Calculated properties

PbSe [F-43m] was studied in GW (G₀W₀@PBEsol), where its computed E<sub>g</sub> equals 0.97 eV. In the lab, PbSe (cubic, Fm-3m) shows a band gap of 0.28 eV (298 K).
Hg<sub>2</sub>Zn<sub>2</sub>S<sub>3</sub>Te [P3m1, trigonal] ([1-100], [0001] shear strain component = +6.75%) was studied in HSE06 (remark: doubtful: the step to a band edge, which was taken from another method's bands, may not hold here), where its computed E<sub>g</sub> equals 0.00 eV.
Within HSE06@PBE, B2 cesium bromide (fixed CsAu cell) is found to have a computed E<sub>g</sub> of 5.65 eV. As measured, unstrained CsBr (CsCl type, Pm-3m) has a band gap of 7.3 eV (mostly low-temperature values).
HfTi2IrSi4 [Pm] (-3% biaxial strain in the (001) plane) was studied in LAK, where its computed E<sub>g</sub> equals 0.00 eV.
MgCdZn<sub>2</sub>O<sub>4</sub> [Amm2, orthorhombic] (+2% strain along [100], no Poisson relaxation) was studied in r2SCAN+D3(BJ), where its computed E<sub>g</sub> equals 1.13 eV.
Within HSE06@PBE, GeSO<sub>3</sub> [P2<sub>1</sub>/m, monoclinic] is found to have a computed E<sub>g</sub> of 4.41 eV.
Li<sub>2</sub>ZrWO<sub>6</sub> [R3, rhombohedral] ((0001) plane strained biaxially by -4.5%, remaining dimensions unchanged) was studied in HSE06@PBE, where its computed E<sub>g</sub> equals 5.08 eV.
Within r2SCAN, HfMo<sub>2</sub>N<sub>3</sub> [P6<sub>3</sub>/mmc, hexagonal] (+2% biaxial strain parallel to (11-20)) is found to have a computed E<sub>g</sub> of 0.00 eV.
Within PBEsol, In2AlP2As [P3m1] is found to have a computed E<sub>g</sub> of 0.60 eV.
Within LDA, InAlN<sub>2</sub> [P3m1, trigonal] (+2% biaxial strain parallel to (10-10)) is found to have a computed E<sub>g</sub> of 0.88 eV. Measurements on Al0.5In0.5N (alloy, wurtzite, P63mc) find an optical gap of 2.56 eV (film, sputtered on sapphire, degenerate n-type 10^20-10^21 cm-3, Burstein-Moss shifted).
Within r2SCAN, antiperovskite Cr<sub>3</sub>GaN [Pm-3m, cubic] (-1.2% biaxial strain parallel to (001)) is found to have a computed E<sub>g</sub> of 0.00 eV.
Within GW (G₀W₀@LDA), InAl2P2As [P3m1] is found to have a computed E<sub>g</sub> of 0.96 eV.
anatase hafnium oxide (-0.5% biaxial strain parallel to (001)) was studied in HSE06@PBE, where its computed E<sub>g</sub> equals 6.36 eV. When unstrained HfO2 (phase not stated) is measured, the band gap is 6.0 eV.
Within PBEsol, a two-dimensional (2D) nanosheet of Ge<sub>2</sub>SSe is found to have a computed E<sub>g</sub> of 0.99 eV.
Within PBE+D4, NaAlTe<sub>2</sub> [I4/mcm, tetragonal] (+3% [100] uniaxial strain) is found to have a computed E<sub>g</sub> of 1.26 eV.
Sn<sub>4</sub>C<sub>3</sub>Ge [P3m1, trigonal] was studied in rev-vdW-DF2, where its computed E<sub>g</sub> equals 0.00 eV.
Within r2SCAN+rVV10, In3AlN3As [R3m] is found to have a computed E<sub>g</sub> of 0.00 eV.
Within PBEsol, Sr2TiRuO6 [P4/mmm] (on the lattice of Ba2TiRuO6) is found to have a computed E<sub>g</sub> of 0.00 eV.
Ge<sub>4</sub>SnSiN<sub>8</sub> [R3m, rhombohedral] ((0001) plane strained biaxially by +1%, remaining dimensions unchanged) was studied in PBEsol, where its computed E<sub>g</sub> equals 1.45 eV.
4H-Si [P63/mmc] (+3% biaxial strain in the (11-20) plane) was studied in GW (G₀W₀@PBE), where its computed E<sub>g</sub> equals 0.80 eV. Experimentally, unstrained Si (diamond, Fd-3m) has a band gap of 1.11 eV (298 K).
Within PBEsol, Sn2Si4C5Ge [Pm] (-2.4% uniaxial strain along [100]) is found to have a computed E<sub>g</sub> of 0.00 eV.
MnFeNi<sub>2</sub> [Pmmm, orthorhombic] (fixed MnFePt<sub>2</sub> cell) was studied in PBEsol, where its computed E<sub>g</sub> equals 0.00 eV.
Within r2SCAN+rVV10, ScFeO<sub>3</sub> [R3c, rhombohedral] is found to have a computed E<sub>g</sub> of 0.00 eV.
Within GW (G₀W₀@PBE), InBN<sub>2</sub> [P3m1, trigonal] (at 4 GPa) is found to have a computed E<sub>g</sub> of 1.56 eV.
Within rVV10, PbCdS<sub>2</sub> [P-6m2, hexagonal] (fixed PbZnS<sub>2</sub> cell) is found to have a computed E<sub>g</sub> of 0.00 eV.
BaSrF<sub>4</sub> [Fd-3m, cubic] was studied in HSE06@PBE, where its computed E<sub>g</sub> equals 8.47 eV.
Within HSE06@PBE, WMoS3Se [P3m1] (+1.2% biaxial strain in the (0001) plane) is found to have a computed E<sub>g</sub> of 1.32 eV.
TaReSe<sub>4</sub> [P-6m2, hexagonal] (at 2 GPa) was studied in PBE, where its computed E<sub>g</sub> equals 0.00 eV.
K<sub>2</sub>HgTiTe<sub>4</sub> [I-42m, tetragonal] (-4.5% biaxial strain parallel to (001)) was studied in PBE, where its computed E<sub>g</sub> equals 0.87 eV.
Sc2PbTe4 [Pnma] was studied in r2SCANh, where its computed E<sub>g</sub> equals 1.41 eV.
TiTaC<sub>2</sub> [P2/m, monoclinic] (+1.5% strain along [001], no Poisson relaxation) was studied in r2SCAN, where its computed E<sub>g</sub> equals 0.00 eV.
Within r2SCAN+D3(BJ), a two-dimensional (2D) nanosheet of Bi<sub>2</sub>Sb<sub>2</sub>Te<sub>3</sub>Se<sub>3</sub> (biaxially strained in plane by +0.8%) is found to have a computed E<sub>g</sub> of 0.61 eV.